DFT-r2SCAN gives DyCuCd [P$\bar{6}$2m] a r2SCAN plasma frequency of 4.27 eV, an electrical resistivity of a square nanowire 8 nm wide at 300 K (r2SCAN) of 21.2 micro-ohm cm, a r2SCAN electron-phonon resistivity at 77 K in the Ziman approximation of 4.90 micro-ohm cm, a Drude relaxation time at 300 K (r2SCAN) of 11.1 fs, a temperature coefficient of the phonon-limited resistivity at 300 K in r2SCAN of 0.346 % per K and a maximum-to-minimum directional resistivity ratio from the r²SCAN functional of 1.77.
DFT-r2SCAN gives Y$_6$MgNi$_2$ [Immm] a r2SCAN plasma frequency of 1.63 eV, an electrical resistivity of a square nanowire 8 nm wide at 300 K (r2SCAN) of 311.9 micro-ohm cm, a r2SCAN electron-phonon resistivity at 77 K in the Ziman approximation of 66.19 micro-ohm cm, a Drude relaxation time at 300 K (r2SCAN) of 5.7 fs, a phonon-limited temperature coefficient of resistivity α (300 K) of 0.345 % per K and a maximum-to-minimum directional resistivity ratio from the r²SCAN functional of 1.28.